DFT results

Formula  Space group  Theory  Remark  net magnetization [μB per atom]
Tl2Ni2O7  Fd-3m, No. 227  r²SCAN  -  0.00
La2PdGa  P2_1/m, No. 11  r²SCAN  -  0.00
Ni5As5Te3  C2/m, No. 12  r²SCAN  -  0.00
ordered TiGe0.5Si1.5  C222_1, No. 20  r²SCAN  -  0.00
ZnBe3Se4  I-42m  r²SCAN  -  0.00
quicklime  I4/m, No. 87  r²SCAN  -  0.00
Pa(OH)5·H2O  Cm, No. 8  r2SCAN+rVV10  -  0.00
ZnBeSe2  Pmn2_1, No. 31  r²SCAN  -  0.00
La2N2S  C2/c, No. 15  r²SCAN  -  0.00
NaZr2TaC2O2  R-3m  r²SCAN  -  0.00
K2Li13CuSi4O16  C2/m  r²SCAN  -  0.00
Ni6Cu3Ga2Si  Immm, No. 71  r²SCAN  -  0.00
RuZn2H6  Fm-3m, No. 225  r²SCAN  -  0.00
Mg3Ni2Al  Fd-3m, No. 227  r²SCAN  -  0.00
KLiCuTaS4  Ama2  r²SCAN  -  0.00
MgSc4Al6O16  P2/c  r²SCAN  -  0.00
Er2Pt9Ga3  Cmcm, No. 63  r²SCAN  4f moments left out  0.00
Ti6Co7Al17  Fm-3m  r²SCAN  -  0.00
Ti2AuC MAX phase  -  GGA-PBEsol  -  0.00
Ba2SrH6  P-62m, No. 189  r²SCAN  -  0.00
hexagonal gallium phosphide  -  GGA-PBEsol  -  0.00
TaVAl2B8  Pmma, No. 51  r²SCAN  -  0.00
BaSr2La3Te6  P4/mmm, No. 123  r2SCAN+rVV10  -  0.00
V2W4O17  C2/m, No. 12  r2SCANh  -  0.00
Ir2InGa2  Pcca, No. 54  r²SCAN  -  0.00
Pt15Hg2Pb4Bi8Te2  R-3m, No. 166  r2SCAN+rVV10  -  0.00
Tl13Sb5O2  P2/c, No. 13  r2SCAN+rVV10  -  0.00
EuTa7O19  P321  r²SCAN  the magnetic order is undecided  0.22
Ga2GeO5  P2/m, No. 10  r²SCAN  -  0.00
Fe2Ga  P4/mmm, No. 123  r²SCAN  -  0.00
Fe3Ni3In2N2  R-3m, No. 166  r²SCAN  -  0.21
Mg4PoSe3  R-3m  r²SCAN  -  0.00